Simulation summary

We ran HISS on a Zn vacancy with added H near the interface of amorphous Al2O3 on ZnO(11-20) (distance from interface 1 into the ZnO: 2.3 Å) (remark: one site in one model; the defect moves or rebonds away from this site; the same calculation in HSE06 missed its lab check) and found that its transition level above valence band of ZnO (+3/+2) is 0.23 eV.